copper [Fm-3m], brittle cleavage along a (111) sheet of Hf solutes occupying Cu lattice sites, hafnium sheet concentration 4.52/nm², equivalent to 1 in every 4 primitive planar cells, neutral supercell, split at an interlayer distance of 2.06 Å
functional: r²SCAN+rVV10 on r²SCAN geometries
remark: not checked against measurements
change in work of separation per Hf solute atom vs. the undoped crystal, without surface relaxation: -0.27 eV
σ_max of the rigid traction–separation curve (estimated at the r²SCAN peak position): 22.6 GPa
relative change in peak traction compared with the pure crystal, estimated at the r2SCAN peak opening: -6.1 %

aluminum [Fm-3m], brittle cleavage along a (111) sheet of Hf solutes occupying Al lattice sites, hafnium sheet concentration 3.63/nm², equivalent to 1 in every 4 primitive planar cells, neutral supercell, split at an interlayer distance of 2.30 Å
functional: r²SCAN+rVV10 on r²SCAN geometries
remark: not checked against measurements
change in work of separation per Hf solute atom vs. the undoped crystal, without surface relaxation: 0.44 eV
σ_max of the rigid traction–separation curve (estimated at the r²SCAN peak position): 15.2 GPa
relative change in peak traction compared with the pure crystal, estimated at the r2SCAN peak opening: 8.4 %